{"compound": "wurtzite GaN", "space_group": "P63mc", "system": "vacancy of Ga next to a vacancy of N, charge +3, spin 3/2, about Cs symmetry, nucleus: Ga with 4 N at 1.94 to 1.95 Å, 3.51 Å from the atom with the most spin, mean of 2 alike", "method": "r²SCAN on HSE06 geometries", "remark": "a state with opposed spins is lower; the ground state is unsure; the sign means little, as η is near 1", "nuclear quadrupole coupling constant (NQCC) of gallium-69 [MHz]": 2.15}
{"compound": "beta-gallium oxide", "system": "v_{Ga} center, charge +2, spin 3/2, on the Ga site with 4 O at a mean 1.84 Å, about C1 symmetry, nucleus: Ga with 6 O at 1.85 to 2.22 Å, part of the defect, 3.5 Å from the atom with the most spin", "method": "PBEsol on HSE06 geometries", "remark": "a lower, rearranged state exists; the state is in doubt; the ground state is unsure", "nuclear quadrupole coupling constant (NQCC) of gallium-69 [MHz]": 30.7, "local spin population from Voronoi analysis [electrons]": -0.007}
{"compound": "IGZO (InGaZnO4)", "space_group": "P2/m, No. 10", "system": "nearest-neighbor Ga_{Zn}–Zn_{Ga} pair, Ga and Zn ordered in rows, charge +1, spin 1/2, about C1 symmetry, nucleus: Ga with 5 O at 1.88 to 2.01 Å, 1.95 Å from the atom with the most spin", "method": "DD-PBE0 on HSE06 geometries", "nuclear quadrupole coupling constant (NQCC) of gallium-69 [MHz]": 23.5, "local spin population from Voronoi analysis [electrons]": -0.011}